Computed values

compound & system & method & remark & result \\
\hline
hydrogen interstitial (H_i) in a-In-Ga-Zn-O with In:Ga:Zn = 2:3:1 & sample #5, 174 atoms & DFT-HSE06 & a learned potential made the glass; the activation energy is too high, to judge by measurements & macroscopic migration barrier, highest saddle on the easiest long-range path minus deepest-site energy, q = +1 1.56 eV \\
an O vacancy in amorphous In-Ga oxide (In:Ga = 3:1) & 180-atom sample no. 8 & DD-PBE0 & a learned potential made the glass; not checked against measurements; the highest saddle's energy is only estimated; corrected for the glass's own relaxation & macroscopic migration barrier, highest saddle on the easiest long-range path minus deepest-site energy, q = +2 1.67 eV \\
an O vacancy in amorphous In-Ga-Zn oxide (In:Ga:Zn = 10:1:1) & mean over samples & DD-PBE0 & a learned potential made the glass; not checked against measurements & macroscopic migration barrier, highest saddle on the easiest long-range path minus deepest-site energy, q = +2 1.29 eV \\
hydrogen interstitial (H_i) in a-In-Ga-Zn-O with In:Ga:Zn = 1:3:6 & sample-averaged & DFT-HSE06 & a learned potential made the glass; the activation energy is too high, to judge by measurements & macroscopic migration barrier, highest saddle on the easiest long-range path minus deepest-site energy, q = +1 1.24 eV \\
V_O in a-In-Ga-Zn-O (In:Ga:Zn = 1:4:1) & sample #5, 174 atoms & DD-PBE0 & a learned potential made the glass; not checked against measurements; the highest saddle's energy is only estimated & macroscopic migration barrier, highest saddle on the easiest long-range path minus deepest-site energy, q = +2 1.71 eV \\
H at an interstitial site in low-density amorphous InGaZnO$_{4}$, ρ = 5.24 g cm⁻³ & sample #8, 168 atoms & DFT-HSE06 & a learned potential made the glass; the activation energy is too high, to judge by measurements & macroscopic migration barrier, highest saddle on the easiest long-range path minus deepest-site energy, q = +1 1.61 eV \\
interstitial H in amorphous Ga-Zn oxide (Ga:Zn = 1:1) & 162-atom sample no. 8 & DFT-HSE06 & a learned potential made the glass; the activation energy is too high, to judge by measurements & macroscopic migration barrier, highest saddle on the easiest long-range path minus deepest-site energy, q = +1 1.19 eV \\
V_O in a-In-Ga-Zn-O (In:Ga:Zn = 1:1:2) & sample #4, 162 atoms & DD-PBE0 & a learned potential made the glass; not checked against measurements; corrected for the glass's own relaxation & macroscopic migration barrier, highest saddle on the easiest long-range path minus deepest-site energy, q = +2 1.10 eV \\
O-site vacancy in 5:1 In:Zn amorphous oxide (cation atomic ratio) & sample #2, 174 atoms & HISS & a learned potential made the glass; not checked against measurements & macroscopic migration barrier, highest saddle on the easiest long-range path minus deepest-site energy, q = +2 0.88 eV \\
hydrogen interstitial (H_i) in a-In-Ga-Zn-O with In:Ga:Zn = 2:1:3 & sample #1, 162 atoms & HISS & a learned potential made the glass; the activation energy is too high, to judge by measurements & macroscopic migration barrier, highest saddle on the easiest long-range path minus deepest-site energy, q = +1 1.60 eV \\
V_O in a-In-Ga-Zn-O (In:Ga:Zn = 2:1:1) & sample #5, 171 atoms & DFT-HSE06 & a learned potential made the glass; not checked against measurements & macroscopic migration barrier, highest saddle on the easiest long-range path minus deepest-site energy, q = +2 1.46 eV \\
O-site vacancy in 1:3 In:Zn amorphous oxide (cation atomic ratio) & sample #5, 153 atoms & DFT-HSE06 & a learned potential made the glass; not checked against measurements & macroscopic migration barrier, highest saddle on the easiest long-range path minus deepest-site energy, q = +2 1.31 eV \\
an O vacancy in amorphous In-Ga-Zn oxide (In:Ga:Zn = 1:3:2) & 168-atom sample no. 7 & DFT-HSE06 & a learned potential made the glass; not checked against measurements & macroscopic migration barrier, highest saddle on the easiest long-range path minus deepest-site energy, q = +2 1.37 eV \\
O-site vacancy in 1:2 Ga:Zn amorphous oxide (cation atomic ratio) & sample #7, 156 atoms & DFT-HSE06 & a learned potential made the glass; not checked against measurements; corrected for the glass's own relaxation & macroscopic migration barrier, highest saddle on the easiest long-range path minus deepest-site energy, q = +2 1.62 eV \\
V_O in a-In-Ga-Zn-O (In:Ga:Zn = 3:1:2) & sample #1, 168 atoms & DFT-HSE06 & a learned potential made the glass; not checked against measurements; corrected for the glass's own relaxation & macroscopic migration barrier, highest saddle on the easiest long-range path minus deepest-site energy, q = +2 1.34 eV \\
interstitial H in non-crystalline In$_{2}$O$_{3}$ & sample-averaged & HISS & a learned potential made the glass; the activation energy is too high, to judge by measurements & macroscopic migration barrier, highest saddle on the easiest long-range path minus deepest-site energy, q = +1 1.43 eV \\